{"formula": "CsHSeO4", "sg": "P21/c", "xc": "r2SCAN", "bulk modulus K [GPa]": 16}
{"formula": "double perovskite Ba2MgWO6", "sg": "Fm-3m", "xc": "G0W0@r2SCAN, before the exciton", "theoretical G0W0 band gap without excitonic effects [eV]": 4.77}
{"formula": "potassium gold oxide KAuO2", "sg": "Pmmm", "xc": "r2SCAN", "shear modulus [GPa]": 25, "Young's modulus (Y) [GPa]": 66}
{"formula": "yttrium indium selenide YIn3Se6", "sg": "R3", "xc": "r2SCAN", "total magnetic moment per atom [μB/atom]": 0.0}
{"formula": "sodium aluminum hydride NaAlH4", "sg": "I4_1/a", "xc": "r2SCAN", "density [g/cm³]": 1.32, "energy relative to competing phases [meV per atom]": -14, "cohesive energy of the solid [eV atom⁻¹]": 2.54, "measured": "density 1.27 g/cm³"}
{"formula": "NaScZrO4", "sg": "Pmc21", "xc": "r2SCAN", "total magnetic moment per atom [μB/atom]": 0.0}
{"formula": "η-carbide Co2Mo4C", "xc": "PBEsol", "remark": "the magnetic order is undecided", "maximum local moment m_max [μB]": 0.22, "μ0M [T]": 0.06, "spin polarization ratio at the Fermi energy (absolute value) [%]": 23, "energetic preference for ferromagnetism over the lowest-lying alternative ordering [meV per magnetic atom]": 1}
{"formula": "PdCdSb", "sg": "F-43m", "xc": "r2SCAN", "relative total energy ΔE of the ZrBeSi-type polymorph [meV per atom]": 279}